{"compound": "GaAl₃N₂P₂", "space_group": "P3m1", "system": "-0.75% biaxial strain in the (11-20) plane", "method": "HSE12", "computed smallest direct gap [eV]": 0.328}
{"compound": "Rb₂CuNiF₆", "space_group": "Fm-3m", "method": "TASK", "density of states within about 0.2 eV of the Fermi level [states/eV per atom]": 0.769, "spin polarisation near the Fermi level [%]": -54.86, "largest spin moment on one atom [μB]": 1.651}
{"compound": "Sb₂O₃", "space_group": "P2₁/m", "system": "at 4 GPa", "method": "rev-vdW-DF2", "mean electron mass [m_e]": 0.62}
{"compound": "β-Cr₂N", "space_group": "P-31m", "system": "-0.8% uniaxial strain along [0001]", "method": "DFT (r2SCAN)", "lattice constant a [Å]": 4.778, "lattice constant c [Å]": 4.348, "density [g/cm³]": 6.840, "mean distance to the nearest neighbour [Å]": 1.914, "shortest distance from Cr to its first shell of neighbours [Å]": 1.907, "longest distance from Cr to its first shell of neighbours [Å]": 1.935, "experiment": "unstrained Cr2N (hexagonal, P-31m): a = 4.76, c = 4.438 Å, density 6.51 g/cm³ (theoretical density)"}
{"compound": "Li₄Ba₂SrCaP₄", "space_group": "C2/m", "system": "+1.5% uniaxial strain along [100]", "method": "DFT (PBEsol)", "hole mass (harmonic mean over directions) [m_e]": 0.223, "energy relative to the unstrained cell [meV/atom]": 0.818, "uniaxial stress, positive in tension [GPa]": 0.826}
{"compound": "Au3Ni4In2", "space_group": "C2/m", "system": "-2% biaxial strain in the (001) plane", "method": "DFT (PBEsol)", "computed band gap [eV]": 0.00}
{"compound": "C₁₇H₁₅PO₄", "space_group": "P1", "method": "HSE06+D3(BJ)", "remark": "doubtful", "hole mass (harmonic mean over directions) [m_e]": 3.147}
{"compound": "C₆H₈O₄", "space_group": "P1", "system": "+3.6% biaxial strain in the (010) plane, other dimensions held", "method": "rVV10", "computed smallest direct gap [eV]": 3.396}